thermal ALD of CuAl2 on Al-terminated θ-CuAl2(001) from Cu(dmap)2, then Al(C2H5)3 (doses: 10 Pa for 2 s then 100 Pa for 10 s, with 5 s purges, dmap: 1-dimethylamino-2-propoxide) was studied in a mean-field microkinetic model on optB88-vdW//rev-vdW-DF2 (worse than guessing on published processes) (remark: this model missed its lab check; the precursor already loosens a ligand as it lands; the model has no sink for the precursor's carbon, so any that stays limits growth; saturation is unsure, as dense layers rebuild the surface; no growth of CuAl2, with solid C favoured; that may be false, as this functional puts deposition too far uphill), where its net Al growth per cycle (200 °C) equals 0.00 atoms/nm² and its net Cu growth per cycle (200 °C) equals 0.00 atoms/nm².

Within a mean-field microkinetic model on optB88-vdW//rev-vdW-DF2 (worse than guessing on published processes), thermal ALD of Al3Sc on Al/Sc-terminated Al3Sc(111) from Sc(Me-amd)Cp2, then Al(C2H5)3 (doses: 10 Pa for 2 s then 100 Pa for 10 s, with 5 s purges, Me-amd: N,N'-dimethylacetamidinate) (remark: this model missed its lab check; the model has no sink for the precursor's carbon, so any that stays limits growth; no growth of Al3Sc, with solid ScN favoured; that may be false, as this functional puts deposition too far uphill; the co-reactant alone keeps depositing its own metal) is found to have a net Al growth per cycle (100 °C) of 0.00 atoms/nm² and a net Sc growth per cycle (100 °C) of 0.00 atoms/nm².

Within a mean-field microkinetic model on RPBE//rev-vdW-DF2 (worse than guessing on published processes), thermal ALD of Al3Ti on Al-terminated Al3Ti(110) from Ti(N(CH3)2)3Cp, then AlCl3, then H2 (doses: 10 Pa for 2 s then 100 Pa for 10 s then 100 Pa for 10 s, with 5 s purges) (remark: this model missed its lab check; the model has no sink for the precursor's carbon, so any that stays limits growth; saturation is unsure, as dense layers rebuild the surface; no growth of Al3Ti; that may be false, as this functional puts deposition too far uphill) is found to have a net Al growth per cycle (100 °C) of 0.00 atoms/nm², a net Ti growth per cycle (100 °C) of 0.00 atoms/nm², a net Al growth per cycle (200 °C) of -0.064 atoms/nm² and a net Ti growth per cycle (200 °C) of -0.021 atoms/nm².

Within a mean-field microkinetic model on rev-vdW-DF2 (worse than guessing on published processes), thermal ALD of RuAl on Al-terminated RuAl(100) from Ru(C6H6)(chd), then Al(CH3)3 (doses: 10 Pa for 2 s then 100 Pa for 10 s, with 5 s purges, chd: 1,3-cyclohexadiene) (remark: this model missed its lab check; growth from the precursor alone may be false; the model has no sink for the precursor's carbon, so any that stays limits growth; the cycles deposit an excess of the co-reactant's metal, with solid C favoured; the co-reactant alone keeps depositing its own metal) is found to have a net Al growth per cycle (400 °C) of 4.7 atoms/nm² and a net Ru growth per cycle (400 °C) of 0.11 atoms/nm².